DFT results

With r2SCAN+rVV10, we obtain for an atomically thin sheet of TaReS4 [No. 6] (2 layers) (remark: doubtful) an E_vac − E_VBM of 5.5 eV.
Calculations on a CaInAlO4(11-20) slab [No. 160] (8.5 Å film) with GGA-PBE yield an E_vac − E_VBM of 4.9 eV.
Calculations on an atomically thin sheet of BiSbSe3 [No. 160] (2 layers) with HSEsol (remark: doubtful) yield an E_vac − E_VBM of 5.7 eV.
Calculations on a CuPt-ordered In2PAs(11-20) slab [No. 160] (6.3 Å film) with DFT-LDA yield an E_vac − E_VBM of 5.2 eV.
With optB86b-vdW, we obtain for a thin film exposing the (111) face of Ag2O (about 8 Å thick, with S for the outermost O) an E_vac − E_VBM of 5.5 eV.
Calculations on a HfO2(100) slab [No. 137] (5.3 Å film) with MS2 yield an E_vac − E_VBM of 4.8 eV.
Calculations on the (0001) surface plane of quartz (SiO2) [No. 154] (5.5 Å film) with WC yield an E_vac − E_VBM of 8.0 eV. Experiment gives SiO2 (amorphous) an ionisation energy of 9.4 eV.
Calculations on a Zn2SSe(11-20) slab [No. 160] (4.0 Å film) with HSE06@PBE yield an E_vac − E_VBM of 6.8 eV.
With HSE06@PBE, we obtain for an atomically thin sheet of GaTe [No. 160] (1 layer) an E_vac − E_VBM of 5.7 eV. Measurements on GaTe (C2/m) find an ionisation energy of 4.95 eV.
Calculations on a sheet of Bi5SbTe9 [Cm] (1 layer) with PBE0@PBE yield an E_vac − E_VBM of 5.8 eV.
Calculations on the (311) surface of Li2O [Fm-3m] (12.6 Å film) with PBEsol+D3 yield an E_vac − E_VBM of 4.2 eV.
With HSE06 hybrid DFT, we obtain for the (11-20) surface of wurtzite MgTe [P63mc] (13.8 Å film) an E_vac − E_VBM of 6.4 eV.
Calculations on an In2O3(100) slab [No. 12] (17.4 Å film) with PW91 yield an E_vac − E_VBM of 6.4 eV. In experiments on In2O3 (Ia-3), the ionisation energy is 8.15 eV.
With GGA-PBEsol, we obtain for the (100) surface of Pb5Se3Te2 [C2/m] (12.7 Å film) an E_vac − E_VBM of 4.8 eV.
Calculations on a hexagonal Y2O3(0001) slab [No. 164] (11.8 Å film) with WC yield an E_vac − E_VBM of 6.4 eV.
With PBE+D3(BJ), we obtain for a wurtzite LiCl(11-20) slab (5.9 Å film) an E_vac − E_VBM of 7.4 eV.